Simulation summary

Crystal, System, Functional, Result
alpha-aluminum(III) oxide, "N-C pair (N(O)–C(Al)), charge state -2", r2SCAN, net Bader charge of one aluminum atom located 3.7 Å from the centre of the defect 2.51 e; net Bader charge of one oxygen atom located 5.1 Å from the centre of the defect -1.67 e
AlN (aluminium nitride), "H in an interstitial position (H(i)), charge state +1", r2SCAN, net Bader charge of one aluminum atom located 3.3 Å from the centre of the defect 2.40 e; net Bader charge of one nitrogen atom located 4.1 Å from the centre of the defect -2.44 e; average partial charge from Bader analysis of 3 aluminum atoms 4.2 Å away from the defect center 2.39 e